Calculated properties

rhombohedral Co3Mg2Ni (space group R-3m) by r²SCAN → magnetic moment 0.9 μB/atom
CoAl3 (space group P63/mmc) by r²SCAN → electrons per atom (filled shells, Co 3d) 8.1, band centre from the Fermi level (filled shells, Co 3d) -2.38 eV, electrons per atom (filled shells, Al 3p) 2.2, band centre from the Fermi level (filled shells, Al 3p) -4.63 eV